Simulation summary

HSE06 predicts that SrCeO3 (R3c) has a theoretical bandgap energy of 4.18 eV.
HSE06 predicts that Sr2CeO4 (Pbam, no. 55) has a theoretical bandgap energy of 4.18 eV.
r²SCAN+rVV10 gives the (110) surface of CuInTe2 (I-42d) a VBM depth below vacuum of 4.83 eV.
r2SCAN gives Na8Sn (I4/mmm, no. 139) a formation enthalpy of -0.07 eV/atom.
anisotropic Eliashberg theory in r²SCAN gives Al3Ge (Pm-3m) an anisotropic Eliashberg T_c (r2SCAN, with any spin-orbit correction) of 8.1 K.
HSE06 predicts that K2PdS2 (Immm) has a theoretical E_g (direct) of 2.81 eV, a crystal density of 3.39 g/cm³ and a formation energy ΔE_cp relative to the most competing phases of -59 meV per atom.
r2SCAN predicts that Cu2MgSiTe3S (Cm, no. 8) has a K_0 of 58 GPa.
r2SCAN gives Ca5ScO6 (C2/m, no. 12) a net magnetization of 0.00 μ_B/atom.
r2SCAN predicts that La3Pd4Zn7 (C2/m) has a crystal density of 8.06 g/cm³, a formation energy ΔE_cp relative to the most competing phases of 19 meV per atom, a cohesive energy E_c of 3.36 eV/atom and a DOS at E_F of 0.52 per eV per atom.
r2SCAN gives Ag2MgGeSe4 (I-4, no. 82) a crystal density of 5.05 g/cm³, a formation energy ΔE_cp relative to the most competing phases of 11 meV per atom and a cohesive energy E_c of 3.23 eV/atom.
r²SCAN+rVV10 gives Sr14Nb6O29 (P1, no. 1) a volume per atom of 14.6 Å³ per atom.
HSE06+D3 predicts that příbramite (CuSbSe2) has a theoretical bandgap energy of 1.25 eV. When it is measured, the band gap is 1.09 eV.